Computed values

r2SCAN+rVV10 run on Ca4BiBr5 [Cmmm, No. 65] finished: enthalpy of formation = -1.96 eV per atom
DFT-r2SCAN run on Lu6Co22P [Fm-3m, No. 225] finished: enthalpy of formation = -0.20 eV per atom
r2SCAN+U run on Ni9O8F2 [R-3m, No. 166] finished: enthalpy of formation = -1.39 eV per atom
DFT-r2SCAN run on Sr2ZnTeO6 [P21/c, No. 14] finished: enthalpy of formation = -2.23 eV per atom
HSEsol run on RbCdSb [P63/mmc, No. 194] finished: enthalpy of formation = -0.44 eV per atom
r2SCAN+rVV10 run on Mg5TeO6(TeO3)2 [P1, No. 1] finished: enthalpy of formation = -2.13 eV per atom
DFT-r2SCAN run on CaFeF5 [C2/c, No. 15] finished: enthalpy of formation = -3.30 eV per atom
DFT-r2SCAN run on HfO2 [P42/nmc], no spin finished: enthalpy of formation = -3.75 eV per atom [experiment: HfO2 (monoclinic, P21/c): formation enthalpy = -1144.7 kJ/mol (298 K)]
DFT-r2SCAN run on ordered ZrSn0.5Ge0.5Te [P4/nmm, No. 129] finished: enthalpy of formation = -0.81 eV per atom
DFT-HSE06 run on BaCoMnOS2 [P21/m, No. 11] finished: enthalpy of formation = -1.73 eV per atom
DFT-r2SCAN run on CaHg2Al2 [I4/mmm, No. 139] finished: enthalpy of formation = -0.32 eV per atom
DFT-PBE run on Sc3V2Ni15 [R-3m, No. 166] finished: enthalpy of formation = -0.35 eV per atom
DFT-r2SCAN run on Be3CoN3 [P63/mmc] finished: enthalpy of formation = -0.74 eV per atom
DFT-PBE run on KInSe2 [I4/mcm] finished: enthalpy of formation = -0.90 eV per atom
DFT-PBE run on Nb3PtB4 [Pmmm, No. 47], spin polarization neglected finished: enthalpy of formation = -0.72 eV per atom
DFT-r2SCAN run on Pb2BrClF2 [P4mm, No. 99] finished: enthalpy of formation = -1.95 eV per atom
DFT-r2SCAN run on Ac2NiHfO6 [P21/c, No. 14] finished: enthalpy of formation = -3.25 eV per atom
DFT-PBE run on Cs3Fe4O7(OH)·H2O [P1] finished: enthalpy of formation = -1.38 eV per atom
DFT-HSE06 run on alpha-MnS finished: enthalpy of formation = -1.17 eV per atom [experiment: formation enthalpy = -49 kcal/mol (alabandite, 298 K)]
r2SCAN+rVV10 run on Fe2BrF5 [P4/nbm, No. 125] finished: enthalpy of formation = -2.27 eV per atom
r2SCAN+U+rVV10 run on NiHPO4·H2O [Cc] finished: enthalpy of formation = -1.64 eV per atom
DFT-r2SCAN run on Na2YTe2Cl [P-3m1, No. 164] finished: enthalpy of formation = -1.73 eV per atom
DFT-r2SCAN run on FeGe [I-4m2, No. 119], spin polarization neglected finished: enthalpy of formation = 0.89 eV per atom
DFT-PBE run on Sc2Cu [I4/mcm, No. 140] finished: enthalpy of formation = -0.13 eV per atom
r2SCAN+U run on Li6Mn3O2F8 [Pm, No. 6] finished: enthalpy of formation = -2.82 eV per atom
DFT-r2SCAN run on TlF3 [R-3c] finished: enthalpy of formation = -1.97 eV per atom [experiment: TlF3 (orthorhombic, Pnma): formation enthalpy = -573 kJ/mol]
DFT-r2SCAN run on CaNiBi [Pnma, No. 62] finished: enthalpy of formation = -0.50 eV per atom
DFT-PBE run on Sr2Ag3Si5 [P-4m2] finished: enthalpy of formation = -0.23 eV per atom
r2SCAN+rVV10 run on YbZn2Sb2 [P-3m1] finished: enthalpy of formation = -0.53 eV per atom
DFT-PBE run on BaLaDyMgS5 [Cmc21, No. 36] finished: enthalpy of formation = -2.00 eV per atom
DFT-PBEsol run on HgCr2O4 [Fd-3m] finished: enthalpy of formation = -1.50 eV per atom
DFT-r2SCAN run on CoO(OH) [Pca21] finished: enthalpy of formation = -1.23 eV per atom